DFT results

At the r2SCAN+rVV10 level, Y(OH)Se [P21/m] (no spin) shows a ΔHf of -2.2 eV/atom. At the hybrid DFT (HSE06) level, Na4OI2 [I4/mmm, no. 139] shows a ΔHf of -1.3 eV/atom. According to rev-vdW-DF2, Hg3ICl [I4mm, no. 107] has a ΔHf of -0.3 eV/atom. According to DFT (r2SCAN), RhBe3 intermetallic [P63/mmc, no. 194] (spin-restricted) has a ΔHf of -0.5 eV/atom. According to DFT (r2SCAN), Sm6MoTe2 (samarium molybdenum telluride) [P-62m, no. 189] has a ΔHf of -0.7 eV/atom. At the DFT (PBE) level, ErAl3O6 [C2/c] shows a ΔHf of -3.1 eV/atom. According to hybrid DFT (HSE06), CaMnO2 (calcium manganese oxide) [R-3m, no. 166] has a ΔHf of -2.4 eV/atom. At the DFT (PBE) level, LuCoGa5 intermetallic [P4/mmm, no. 123] shows a ΔHf of -0.4 eV/atom. At the DFT (r2SCAN) level, BiThTe [P4/nmm] shows a ΔHf of -1.1 eV/atom. According to DFT (r2SCAN), BaSnS3 (barium tin sulfide) [Pnma, no. 62] has a ΔHf of -1.3 eV/atom. At the r2SCAN+rVV10 level, LaCuGa2 intermetallic [Cmcm, no. 63] (spin-restricted) shows a ΔHf of -0.5 eV/atom. According to DFT (PBE), V2Pt intermetallic [P4/nmm, no. 129] has a ΔHf of -0.1 eV/atom.